Computed values

- ZB InP, hydrogen-cadmium pair (H_i–Cd_In), charge 0, atom: P with 1 Cd at 2.48 Å and 3 In at 2.54 to 2.55 Å, 2.5 Å from the defect: PBEsol ΔSCF on r2SCAN geometries (remark: such values missed their lab check, which had only other elements; one k-point can split like atoms by about 0.3 eV) E_B(P 2p) − E_B(P 2p, perfect crystal) -0.13 eV